Within ωB97M-V//ωB97X-D3(BJ), the gas-phase dissociation CoCl2Br⁺ (rearranged) → CoCl2 + Br⁺ (remark: not checked against measurements) is found to have a 0 K dissociation energy of 2.62 eV.